DFT results

Rh4GaSi3 (R3, No. 146) | DFT-r2SCAN | reflectance (450 nm) 51 % | reflectance (550 nm) 44 % | reflectance (633 nm) 40 % | reflectance (650 nm) 40 %
La2RuPt3As4 (P-4m2, No. 115) | DFT-r2SCAN | net moment 0.00 μB/atom
Zn3(BO3)2 (P-1, No. 2) | DFT-r2SCAN | elastic constant (C44) 48.4 GPa | elastic constant (C55) 27.7 GPa | elastic constant (C66) 41.5 GPa | elastic constant (C14) -1.0 GPa | elastic constant (C15) -11.7 GPa | elastic constant (C16) -20.4 GPa
V3NiRu2 (Cmmm) | DFT-r2SCAN | net moment 0.00 μB/atom
SnC5ONH4SCl (P-1, No. 2) | r2SCAN+rVV10 | mean electron mass 5.00 m_e
Pd6Cu3Sn (P21/m, No. 11) | DFT-r2SCAN | electrons per atom (filled shells, Sn 5p) 2.5 | band centre from the Fermi level (filled shells, Sn 5p) -4.26 eV
La3Cu3Bi4 (I-43d, No. 220) | r2SCAN+rVV10 | quadrupole coupling size (Cu) 3.79 MHz | highest NQR line (Cu) 1.89 MHz | field gradient Vzz (Bi) -40.0 ×10²¹ V/m² | field gradient's asymmetry (Bi) 0.00 | quadrupole coupling size (Bi) 408 MHz | highest NQR line (Bi) 68.0 MHz
La11In6Ge4 (I4/mmm) | DFT-r2SCAN | net moment 0.04 μB/atom
NiAl2O4 (P4122, No. 91) | DFT-HSE06 | calculated band gap 5.56 eV; vs lab value: NiAl2O4 (spinel, Fd-3m): optical gap 3.34 eV (ceramic, 298 K, UV-Vis absorption)
Cs2As2Te5 (P-1) | r2SCAN+rVV10 | mean Bader charge (Cs) 0.78 e | mean Bader charge (As) 0.05 e | mean Bader charge (Te) -0.33 e
AuAsOS (P21, No. 4) | DFT-r2SCAN | mean electron mass 0.98 m_e
NiCuBi2 (P-3m1) | DFT-r2SCAN | quadrupole coupling size (Cu) 21.9 MHz | highest NQR line (Cu) 11.0 MHz | field gradient Vzz (Bi) 13.2 ×10²¹ V/m² | field gradient's asymmetry (Bi) 0.00 | quadrupole coupling size (Bi) 135 MHz | highest NQR line (Bi) 22.4 MHz
RhIrPt (P4/nmm, No. 129) | DFT-r2SCAN | colour CIELAB (L*) 91 | colour CIELAB (a*) 0.00 | colour CIELAB (b*) 3 | colour CIELAB (C*) 3
Eu2AmMoO6 (P-1, No. 2) | r2SCAN+U | plasma frequency 0.66 eV | rms Fermi velocity 0.56 ×10⁵ m/s | resistivity times mean free path 71.0 ×10⁻¹⁶ Ω m² | lowest plasma frequency 0.44 eV | highest plasma frequency 0.92 eV | resistivity times mean free path along best axis 41.2 ×10⁻¹⁶ Ω m²
CuAu6Zn2 (P42/mnm, No. 136) | DFT-r2SCAN | colour CIELAB (L*) 88 | colour CIELAB (a*) 6 | colour CIELAB (b*) 17 | colour CIELAB (C*) 18
ZrRh2Ir (P4/mmm, No. 123) | DFT-r2SCAN | absorption of a small sphere in water (400 to 700 nm) 11 μm²/μm³ | absorption of a small sphere in water (700 to 1350 nm) 3.5 μm²/μm³